Simulation summary

[DFT-PBEsol] ZrTiN2 [P4/mmm, no. 123], (110)-oriented surface, 6.7 Å slab: work function = 2.45 eV